## tetragonal (P42/nmc) HfO2 with In on 12.5% of the cation sites and Ta on 12.5% of the cation sites, stress-free, one quasi-random Hf24In4Ta4O64 cell
r²SCAN+rVV10 results
remark: the tetragonal cell is distorted, and is tetragonal only on average
density (ρ): 10.072 g/cm^3
effective polar optical phonon frequency: 176 cm⁻¹

## the reaction C2H6* → 2 CH3* on Si-terminated HfSi(210) (axes b < c < a)
RPBE//rev-vdW-DF2 results
remark: not checked against measurements
surface reaction energy ΔE, each adsorbate in its own cell: 1.20 eV